1. Cr3FeAs4 (space group P2/m): PET-OMat-S (machine-learned potential) (remark: without LO-TO splitting) maximum zone-center phonon frequency (no LO-TO splitting) 284 1/cm